Computed values

Within r²SCAN+rVV10, AlCl5I2 (space group Pmn21) is found to have a net magnetic moment μ of 0.00 μB per atom. Within HSE, half-Heusler zirconium nickel tin (space group F-43m) is found to have a net magnetic moment μ of 0.00 μB per atom. Al2TeO6 (space group P42/mnm) was studied in HSE, where its net magnetic moment μ equals 0.00 μB per atom. Within r²SCAN, PrPt8P2 (praseodymium platinum phosphide) (space group C2/m) (remark: 4f moments left out) is found to have a net magnetic moment μ of 0.00 μB per atom. Within r²SCAN+rVV10, the Sr-Pd compound Sr2Pd (space group C2/m) is found to have a net magnetic moment μ of 0.00 μB per atom. zinc orthostannate (space group P4122) was studied in HSE, where its net magnetic moment μ equals 0.00 μB per atom. Within r²SCAN+rVV10, the Mg-Ag-Bi compound MgAgBi (space group F-43m) is found to have a net magnetic moment μ of 0.00 μB per atom. AsHS2 (space group Pna21) was studied in r²SCAN, where its net magnetic moment μ equals 0.00 μB per atom. HfO12Si4Sn (space group C2/c) was studied in r²SCAN, where its net magnetic moment μ equals 0.00 μB per atom. Within r²SCAN+rVV10, GdSnTe (gadolinium tin telluride) (space group P4/nmm) (remark: the magnetic order is undecided) is found to have a net magnetic moment μ of 0.00 μB per atom. Mo4GaAlC2 (space group P-6m2) was studied in r²SCAN, where its net magnetic moment μ equals 0.00 μB per atom. Within r²SCAN+rVV10, the Ba-Ir-Ga compound Ba2IrGa (space group R3m) (remark: the magnetic order is undecided) is found to have a net magnetic moment μ of 0.10 μB per atom. Cu2KMg2O12V3 (space group C2/c) was studied in r²SCAN+U, where its net magnetic moment μ equals 0.00 μB per atom. the Na-Hg compound Na12Hg (space group Im-3) was studied in r²SCAN, where its net magnetic moment μ equals 0.00 μB per atom. Zr2CuGe2 (zirconium copper germanide) (space group C2/m) was studied in r²SCAN, where its net magnetic moment μ equals 0.00 μB per atom. Within r²SCAN, rubidium ruthenate (space group Pnma) is found to have a net magnetic moment μ of 0.00 μB per atom. Within r²SCAN, Sc6CP2 (space group P21/c) is found to have a net magnetic moment μ of 0.18 μB per atom. Within HSE, lead metaniobate (space group C2/c) is found to have a net magnetic moment μ of 0.00 μB per atom. BaPtIn6 (space group P4/mmm) was studied in r²SCAN, where its net magnetic moment μ equals 0.00 μB per atom. Within r²SCAN, orthorhombic indium vanadate is found to have a net magnetic moment μ of 0.00 μB per atom. the Ba-Sr-Ir compound Ba2SrIr (space group Cmcm) was studied in r²SCAN+rVV10, where its net magnetic moment μ equals 0.05 μB per atom. the La-Ir-In compound La5IrIn2 (space group Pbam) was studied in r²SCAN+rVV10, where its net magnetic moment μ equals 0.00 μB per atom. CdSb4Te7 (space group P-3m1) was studied in r²SCAN+D4, where its net magnetic moment μ equals 0.00 μB per atom. Within r²SCAN+rVV10, Sc3GeC (space group Pm-3m) is found to have a net magnetic moment μ of 0.00 μB per atom.